Calculated properties

| Crystal | Case | Method | Remark | Result |
|---|---|---|---|---|
| heterostructure of SiO$_2$ on 4H-SiC with (11$\bar{2}$0) substrate orientation | O atom (bonded to 1 C at 1.37 Å and 1 Si at 1.66 Å with an angle of 114°; bonded to the added C; 2.8 Å into the amorphous SiO2 from the interface) at interstitial C (charge +2; 3.9 Å into the amorphous SiO2 from the interface) in a stack | HSE06 ΔSCF | atoms' shifts narrowly missed their lab check; one small model of the interface; includes a wider rearrangement of the stack; not converged with the cell's size | core-level O 1s binding-energy shift (relative to the mean line inside the amorphous SiO2 without the defect) 0.86 eV |
| hydrolytic Si–N scission by the acid H3O⁺(aq) in a Si(NH2)3-NHSi(OH)3 cluster representing silicon nitride | associative attack at 1 molar etchant, with 3 more water molecules included explicitly | r2SCAN-D4/SMD//B3LYP-D4 | this method missed its lab check; probably overstates the barrier, as another protonated group would leave first; ωB97M-V's Si-N barriers are far below those from measured etch rates | Gibbs energy barrier at 25 °C (largest rise from the reactants or any minimum reached first) 54.0 kJ/mol; log10 of the Eyring rate per bond in s⁻¹ (25 °C, 1 mol/L of etchant) 3.3 |
| pair of neutral Sc and Pb atoms in vacuum | energies in the center-of-mass system, collision at zero impact parameter, lowest state found | scalar-relativistic r2SCAN | not checked against measurements; lacks spin-orbit coupling, which matters here | distance of closest approach (at 1 eV) 2.106 Å; distance of closest approach (at 3 eV) 1.965 Å; distance of closest approach (at 10 eV) 1.737 Å; distance of closest approach (at 30 eV) 1.478 Å; distance of closest approach (at 100 eV) 1.165 Å |
| gas-phase dissociation FeCp(CO) → Fe(CO) + Cp | - | r2SCAN-D4//ωB97X-D3(BJ) | not checked against measurements; a ground state's spin is unsure | bond dissociation energy at 0 K 4.03 eV |
| elementary step CCCHCO* + * → CHCC* + CO* on Si-terminated CoSi$_2$(111) | - | harmonic transition-state theory on RPBE//rev-vdW-DF2 | - | log10 of the forward rate constant in s⁻¹ (200 °C) 4.3; log10 of the forward rate constant in s⁻¹ (300 °C) 6.0; log10 of the forward rate constant in s⁻¹ (400 °C) 7.2; log10 of the backward rate constant in s⁻¹ (300 °C, per site at unit coverages) 2.3 |
| Pb adatom on a free-standing 1H-WS$_2$ monolayer containing a single top-layer S vacancy | - | HSE06+rVV10 on r2SCAN+rVV10 geometries | not checked against measurements; assumes that the spin changes freely | barrier to pass through the sheet from where it lands (from above) 8.66 eV; barrier to pass through the sheet from where it lands (from below) 6.60 eV |
| amorphous mixed oxide of indium, gallium and zinc in the atomic proportions 1:1:4 | Ga atom (bonded to 4 O; 3.56 Å from the defect) at an O vacancy (charge +2; the missing O was bonded to 1 In, 1 Ga and 1 Zn; nearest metals Ga at 1.9 Å, In at 2.1 Å, Zn at 2.3 Å, Zn at 3.2 Å and Zn at 3.3 Å) | r²SCAN | such values missed their lab check; a learned potential made the glass; includes a lasting rearrangement of the glass; the sign means little, as η is near 1 | quadrupole coupling C_Q of ⁷¹Ga 16.6 MHz; field-gradient asymmetry η 0.97 |
| ferroelectric orthorhombic phase of ZrO$_2$ with 12.5% Ge on cation sites, the dopants in a cluster of adjacent sites | stress-free Zr$_{28}$Ge$_4$O$_{64}$ supercell, uniform ferroelectric switching through the tetragonal phase | DFT-LDA | the same calculation in r2SCAN+rVV10 missed its lab check; real films switch at far lower fields | intrinsic coercive field from the path's steepest slope (forward) 9.0 MV/cm; intrinsic coercive field from the path's steepest slope (backward) 23.9 MV/cm |
| 6-atom Ta nanocluster on the hydroxylated α-Al$_2$O$_3$(0001) surface carrying 15.3 bridging OH per nm² | lowest-energy isomer identified, without surface reaction | GGA-PBEsol | the same calculation in r2SCAN+rVV10 missed its lab check; rests on an intact structure that is metastable against reacting with the surface | binding energy per atom against isolated adatoms (positive if bound) 4.33 eV; energy to detach one atom as an isolated adatom 5.62 eV; energy per atom relative to the bulk metal 2.97 eV; binding energy per atom against free atoms (positive if bound) 5.97 eV; energy to split into adsorbed clusters of 4 and 2 atoms 6.78 eV; energy to split into adsorbed clusters of 3 and 3 atoms 7.86 eV |
| second transition state (TS2) for breaking the Si-N bond of the Si3N4 model cluster Si(NH$_2$)$_2$F-NHSiH$_3$ with H$_2$PO$_4$⁻(aq) | 3 further explicit waters, etchant at 1 mol/L, associative path; at this point: H transfer | ωB97M-V/SMD//B3LYP-D4 | - | Si-N Wiberg bond order (bond to the leaving group) 0.56; intrinsic atomic orbital charge on the central Si 1.81 e; intrinsic atomic orbital charge on the leaving N -1.07 e |
| As-doped 3C-SiC (F-43m) with 3.12% of the C sites substituted (1.5×10²¹ cm⁻³) | periodically repeated neutral dopants, lattice constants fixed at the undoped r2SCAN values, no SOC | LAK on r2SCAN geometries | not checked against measurements | shift of the valence band edge on doping (aligned at the host's cores) 0.061 eV; spectral weight kept by the valence band edge 91 %; share of the valence band edge on As 7.4 %; shift of the conduction band edge on doping (aligned at the host's cores) -0.155 eV; spectral weight kept by the conduction band edge 99 %; share of the conduction band edge on As 2.4 % |
| adsorbate-free Mo(110) | surface Mo atom (bonded to 10 Mo, and to 2 C and N of the adsorbate; level with the adsorbate-free surface's top heavy atom) beside the adsorbed product of the step aniline → NHPh* + H* (aniline dissociates at a bond to H), adsorption density 0.89 nm⁻² | r2SCAN ΔSCF on r2SCAN+rVV10 geometries | its lab check passed, but had no case like this; the product may have lower forms | core-level Mo 3d5/2 binding energy (from the Fermi level, calibrated to one measured line) 227.77 eV; core-level Mo 3d5/2 binding-energy shift (relative to the substrate's own line) -0.13 eV; initial-state part of the Mo 3d5/2 shift (relative to the substrate's own line) -0.04 eV; final-state (screening) part of the Mo 3d5/2 shift (relative to the substrate's own line) -0.09 eV |
| unimolecular decomposition MnF$_2$⁻ → F + MnF⁻ in vacuum | - | ωB97M-V//ωB97X-D3(BJ) | not checked against measurements | dissociation energy at 0 K 5.49 eV |
| gas-phase formation of BCl$_2$OCH(CH$_3$)$_2$ and HCl from BCl$_3$ and CH$_3$CH(CH$_3$)OH by protonolysis | - | ωB97X-D3(BJ) | - | reaction entropy at 298 K and 1 bar -19.3 J/(mol K); zero-point contribution to the reaction enthalpy -7.4 kJ/mol |
| amorphous Ga-Zn oxide (Ga:Zn = 1:2) | Ga atom (bonded to 4 O; 3.05 Å from the defect) at an O vacancy holding one H (charge -1; as H on metal; the missing O was bonded to 1 Ga and 3 Zn; nearest metals Zn at 1.5 Å, Zn at 1.6 Å, Zn at 1.8 Å, Zn at 2.0 Å and Zn at 3.3 Å) | HSE06 on r2SCAN geometries | such values missed their lab check; a learned potential made the glass; metals trap two of the electrons, and in HSE06 such forms are almost never as stable as charge +1 | quadrupole coupling C_Q of ⁷¹Ga 18.1 MHz |
| α-cristobalite SiO2(101) with 4.9 single silanols per nm² | etch step (*O)3Si(CH3) + H(g) → (*O)3Si(CH2•) + H2(g) (H• taking H), 1.63 nm² cell | RPBE//r2SCAN+rVV10 | r2SCAN+rVV10 missed its lab check on barriers; semilocal DFT tends to lower or remove radicals' barriers | activation barrier (from the adsorbed state) 0.26 eV; transition-state energy (relative to the separated reactants) 0.32 eV; reverse barrier (from the adsorbed products) 0.40 eV; overall barrier (largest rise from any state to a later one, desorption included) 0.32 eV |
| a-InGaZnO$_4$ model prepared by cooling at 270 K/ps | In atom (bonded to 6 O at 2.12 to 2.35 Å), non-defective cell, melt-quench realization 3 | HSE06 on r2SCAN geometries | such values missed their lab check, which had only other elements; a learned potential made the glass; the sign means little, as η is near 1 | quadrupole coupling C_Q of ¹¹⁵In 165 MHz |
| the gas-phase dissociation RhCl2(NH2) → RhCl2 + NH2 | - | ωB97M-V//ωB97X-D3(BJ) | not checked against measurements; unsure, as CCSD(T) disagrees; a ground state's spin is unsure | bond dissociation energy at 0 K 1.96 eV |
| cleavage of the Si–N bond of the silicon nitride cluster model Si(OH)$_3$-NH$_2$ by HCl in aqueous solution | microsolvated by 3 additional H2O, c(preassociated etchant) = 1 mol/L, associative path | LC-ωPBE-D3(BJ)/SMD//B3LYP-D4 | this method missed its lab check | Gibbs energy of the reactant complex relative to the separated reactants (25 °C) -25.9 kJ/mol; Gibbs energy of the first transition state relative to the separated reactants (Si-Cl forms, 25 °C) -0.1 kJ/mol; Gibbs energy of the intermediate relative to the separated reactants (adduct, 25 °C) -11.3 kJ/mol; Gibbs energy of the second transition state relative to the separated reactants (Si-N breaks, 25 °C) 21.4 kJ/mol; Gibbs energy of the product complex relative to the separated reactants (25 °C) -9.8 kJ/mol |
| the reaction CH4* → CH3* + H* on Si-terminated C49-TiSi2(021) (axes a < c < b) | - | harmonic transition-state theory on optB88-vdW//rev-vdW-DF2 | the same calculation in rev-vdW-DF2 missed its lab check on barriers; the barrier may be too low, as DFT didn't follow the whole path | log10 of the forward rate constant in s⁻¹ (200 °C) -4.8; log10 of the forward rate constant in s⁻¹ (300 °C) -2.3; log10 of the forward rate constant in s⁻¹ (400 °C) -0.6; log10 of the backward rate constant in s⁻¹ (300 °C, per site at unit coverages) -4.1; log10 of the reaction probability per collision from the gas (300 °C) -13.6 |
| amorphous Ga$_2$O$_3$ | Ga atom (neighbours O at 1.89, 1.89, 1.90, 1.93 and 1.95 Å; nearest metal Ga at 2.84 Å; 5.24 Å from the defect) at interstitial H (charge 0; as a hydroxyl; nearest metals Ga at 2.1 Å, Ga at 2.5 Å, Ga at 2.6 Å, Ga at 3.0 Å and Ga at 3.0 Å) | r²SCAN | not checked against measurements; a learned potential made the glass; it may ionize in a larger cell; this method's Ga and In couplings were 30 to 70% too small in two measured radicals; the isotropic part lacks core polarization; this form is never the stable one in HSE06 | isotropic ⁶⁹Ga hyperfine coupling 90.6 MHz; principal ⁶⁹Ga hyperfine value (smallest in size) 89.4 MHz; principal ⁶⁹Ga hyperfine value (middle in size) 89.5 MHz; principal ⁶⁹Ga hyperfine value (largest in size) 92.8 MHz |
| clean tungsten (110) surface | reaction MoCl5 → MoCl4* + Cl* at a full inhibitor layer of 1-hexyne (bound by BuCCH → C6H9* + ½ H2; 5.4 per nm²), in-plane cell area 1.48 nm², pressure of the gas 10 Pa | transition-state theory on r2SCAN+rVV10 | not checked against measurements; an unconfirmed saddle; the adsorbed precursor is ionized, so this holds only at about one per cell; the top may be a constrained point on the way into the layer; with estimated vibrations | Arrhenius activation energy of the reaction from the adsorbed state (400 °C) 1.58 eV; log10 of the prefactor of the reaction from the adsorbed state in s⁻¹ (400 °C) 11.4; log10 of the rate constant of the reaction from the adsorbed state in s⁻¹ (400 °C) -0.5; log10 of the forward rate per site in s⁻¹, ignoring the reverse reaction (400 °C) -5.2 |
| AlN(10$\bar{1}$0) terminated by Al–NH$_2$ and N–H groups (one per surface Al and N, respectively) | reaction N-AlMe(OiPr)* + NH2 → N-Al(OiPr)(CH2)* + NH3 (hydrogen abstraction by a radical; following N-H* + AlMe2(OiPr) → N-AlMe(OiPr)* + CH4; the grafted Al is bonded to one N and one NH2 of the surface), computational cell spanning 0.93 nm^2 | RPBE//r2SCAN+rVV10 | not checked against measurements | reaction energy (from the separated reactants to the separated products) -0.50 eV; reaction energy (from the separated reactants to the adsorbed products, before desorption) -0.48 eV; desorption energy of the gaseous product -0.02 eV |
| adsorbed Al(CH$_3$)ClF on Al-terminated Al$_3$Ta(110) | - | rev-vdW-DF2 | - | shortest bond from adsorbate Al to surface Ta 2.81 Å; shortest bond from adsorbate Al to surface Al 2.85 Å; shortest bond from adsorbate Cl to surface Al 2.38 Å; shortest bond from adsorbate F to surface Al 1.88 Å; Al-C bond length within the adsorbate 1.97 Å; C-H bond length within the adsorbate 1.10 Å |
| the gas-phase dissociative electron attachment e⁻ + Hf(OH)4 → Hf(OH)3⁻ + OH | - | B2GP-PLYP-D3(BJ)//ωB97X-D3(BJ) | not checked against measurements | thermochemical threshold energy at 0 K 5.20 eV |
| clean (110) facet of rutile-structured TiO$_2$ | ligand transfer O* + CCl4 → O-CCl3* + Cl*, which hands Cl to a top Ti atom (originally bonded to 5 O), in-plane supercell area: 1.15 nm2 | r2SCAN+rVV10 | sensitive to the slab's thickness; the saddle may be that of another motion | zero-point correction to the activation barrier (from the adsorbed state) -0.01 eV; zero-point correction to the transition-state energy (relative to the separated reactants) 0.01 eV |
| CH$_3$N(CH)CH$_2$CN(CH$_2$)CH$_3$* dissociation to CH$_3$N(CH)CH$_2$CN(CH)CH$_3$* + H* at the (0001) surface of cobalt | - | rev-vdW-DF2 | not checked against measurements | reaction energy (each species adsorbed separately) -0.18 eV |
| adsorbate-free Rh(111) | C atom (bonded to 2 H and 2 C; C-C 1.52 Å) of intact adsorbed BuSH, adsorption density 1.01 nm⁻² | r2SCAN ΔSCF on r2SCAN+rVV10 geometries | not checked against measurements; at best metastable, as a reacted form is lower | core-level C 1s binding-energy shift (relative to C bonded to 2 H and 2 C in gaseous BuSH, 1.52 and 1.53 Å from its heavy neighbours, after adding the adsorbate-free surface's work function) -0.95 eV; initial-state part of the C 1s shift (relative to C bonded to 2 H and 2 C in gaseous BuSH, 1.52 and 1.53 Å from its heavy neighbours, after adding the adsorbate-free surface's work function) 1.10 eV; final-state (screening) part of the C 1s shift (relative to C bonded to 2 H and 2 C in gaseous BuSH, 1.52 and 1.53 Å from its heavy neighbours, after adding the adsorbate-free surface's work function) -2.05 eV |
| the aqueous cleavage of the Si-N bond of SiF3-NHSi(OH)3 (a cluster model of silicon nitride) by HF2⁻ | 3 further explicit waters, etchant at 1 mol/L, associative path | ωB97M-V/SMD//B3LYP-D4 | this method missed its lab check; ωB97M-V's Si-N barriers are far below those from measured etch rates | Gibbs energy barrier at 25 °C (largest rise from the reactants or any minimum reached first) 28.9 kJ/mol; log10 of the Eyring rate per bond in s⁻¹ (25 °C, 1 mol/L of etchant) 7.7 |
| pair of neutral He and Tl atoms in vacuum | lowest state identified, spin-unrestricted SCF | scalar-relativistic CCSD(T) | unlike r2SCAN's | net number of unpaired spins (0.6 Å apart) 1 |
| Bi adatom on free-standing monolayer 2H-MoTe$_2$ | - | r2SCAN+rVV10 | not checked against measurements | formation energy when neutral (from solid Bi) 2.17 eV |
| AlMe2Cl adsorbed on Si(100)-(2×1), with one OH and one H on each dimer, and every OH on the same side of the row | coverage 0.85 per nm², intact | r2SCAN+rVV10 | not checked against measurements; counts from the monomer, though the vapour can be largely dimers | adsorption energy (negative if bound) -1.62 eV |